At the r2SCAN on HSE06 geometries level, a Li-for-Ga substitution complexed with an Al-for-Ga substitution in beta-Ga2O3 (charge 0, spin 1, on the Ga site with 4 O at a mean 1.84 Å and the Ga site with 6 O at a mean 2.00 Å, about C1 symmetry, nucleus: Ga with 4 O at 1.81 to 1.90 Å, 4.69 Å from the atom with the most spin) (remark: the isotropic part lacks core polarization; in a test radical the isotropic part was over 25% off the all-electron value) shows an isotropic ⁶⁹Ga hyperfine coupling a of -40.6 MHz and an axial ⁶⁹Ga hyperfine coupling b (A∥ = a + 2b) of 0.72 MHz.
At the PBEsol on HSE06 geometries level, F at an interstitial site complexed with an In-for-Ga substitution in wurtzite GaN (space group P63mc) (charge 0, spin 1/2, about C1 symmetry, nucleus: Ga with 4 N at 1.93 to 1.95 Å, 4.54 Å from the atom with the most spin) (remark: this charge is never the stable one; the isotropic part lacks core polarization) shows an isotropic ⁶⁹Ga hyperfine coupling a of 19.0 MHz and an axial ⁶⁹Ga hyperfine coupling b (A∥ = a + 2b) of 4.26 MHz.